Calculations on LaIrGe in P63/mmc, no. 194 with MS1 yield an average DOS within approximately ±0.2 eV of the Fermi level of 0.731 states/eV per atom.
With DFT-LDA, we obtain for CdZnSeTe in P3m1 a volume of 27 A^3/atom.
Calculations on magnesium hexafluorostannate in Fm-3m, no. 225 with GGA-PBEsol (remark: without LO-TO splitting) yield a highest-frequency Γ mode without LO–TO splitting of 644 1/cm.
Calculations on ScMo2B6 in P6/mmm, no. 191 with PET-OMat-S (machine-learned potential) yield a volume of 9 A^3/atom.
With LC-ωPBE, we obtain for Cs2NaLiZn2Se4 in C222, no. 21 a computed smallest valence-to-conduction band gap at the same k-point of 7.474 eV, an isotropic shear modulus μ (Hill approximation) of 17.62 GPa, a Young's modulus (Voigt–Reuss–Hill average) of 43.64 GPa, a polycrystalline Poisson's ratio ν (Hill average) of 0.239, an isotropic aggregate VP of 3.322 km/s and a transverse elastic wave velocity in the polycrystal of 1.946 km/s.
With HISS, we obtain for Mg2Zn3STe4 in R3m an electron effective mass of 0.24 m_e.
Calculations on WMoRu4Rh2 in Amm2, no. 38 with r²SCAN yield a dimensionless electron–phonon coupling λel-ph of 0.380 and an electronic mean free path ℓ at 300 K of 8.228 nm.
With GAM, we obtain for SrReGe in P4/nmm (remark: without LO-TO splitting) a highest-frequency Γ mode without LO–TO splitting of 231 1/cm.
With GGA-PBEsol, we obtain for gamma′-TiCo3 an average DOS within approximately ±0.2 eV of the Fermi level of 1.331 states/eV per atom, an average band velocity magnitude at EF of 2.302 10⁵ m/s and a spin polarization near EF of -42.49 %.
With GGA-PBEsol, we obtain for BaSr3Mg2Sb3As in Cm an isotropic aggregate VP of 3.752 km/s, a transverse elastic wave velocity in the polycrystal of 2.132 km/s and an elastic-constant Debye temperature TD of 220.0 K.
With r2SCAN+rVV10, we obtain for Fe2CoPt6Ni3 in C2/m, no. 12 an average DOS within approximately ±0.4 eV of the Fermi level of 0.642 states/eV per atom, a spin polarization near EF of -53.91 % and a highest spin moment of any atom of 3.462 μB.
With r²SCAN, we obtain for ordered In0.2Ga0.8Sb in Imm2, no. 44 a unit-cell edge length a of 4.396 Å, a b lattice parameter of 21.99 Å, a cell parameter along the c axis of 6.213 Å, a density of 5.543 g cm⁻³, a mean nearest-neighbor separation of 2.671 Å and a mean separation ⟨d⟩ between antimony and its 4 closest neighbors of 2.693 Å.
With GGA-PBEsol, we obtain for Pd3Al in Pm-3m an average DOS within approximately ±0.2 eV of the Fermi level of 0.804 states/eV per atom and an average band velocity magnitude at EF of 3.526 10⁵ m/s.
With r²SCAN, we obtain for PdPbF6 in R-3m, no. 166 a volume of 13 A^3/atom.
With mBEEF, we obtain for ScCd2BiO6 in R3 an electron effective mass of 0.30 m_e.
Calculations on LiZrRhSn in F-43m, no. 216 with evGW@r2SCAN yield a computed smallest valence-to-conduction band gap at the same k-point of 2.259 eV.
Calculations on Sn3SSe5 in R3 (+1.2% shear strain between [1-100] and [11-20]) with rVV10 yield a minimum optical phonon frequency ω_min at the Γ point (imaginary modes negative) of 54.76 1/cm.
With MACE-MPA-0 (machine-learned potential), we obtain for A15 W3Si a ΔEf of -0.1 eV/atom.
Calculations on LiAg3I4 in I-42m (+2% biaxial strain in the (001) plane) with HSE yield a computed E_gap of 3.0 eV.
With GGA-PBEsol, we obtain for Cd2HgCu2S5 in R3m, no. 160 (remark: without LO-TO splitting) a highest-frequency Γ mode without LO–TO splitting of 312 1/cm.
Calculations on Ti2NiAg in P4mm, no. 99 with SCAN (remark: doubtful: it includes the strain energy of another functional's geometry) yield a ΔEf of -0.2 eV/atom.
Calculations on Bi3AsS3Te3 in Pm, no. 6 with PET-OMat-S+D3(BJ) (machine-learned potential) yield a volume of 28 A^3/atom.
Calculations on SnB2O3F2 in P31m, no. 157 with r²SCAN (remark: doubtful: it includes the strain energy of another functional's geometry) yield a ΔEf of -2.5 eV/atom.
With PET-MAD-S 1.6 (machine-learned potential), we obtain for In2Ga2AlAs5 in R3m, no. 160 a C44 of 29.36 GPa, a polycrystalline Poisson's ratio ν (Hill average) of 0.272, a Vickers hardness (empirical model) of 4.908 GPa, an isotropic aggregate VP of 4.506 km/s, a transverse elastic wave velocity in the polycrystal of 2.523 km/s and an elastic-constant Debye temperature TD of 285.7 K.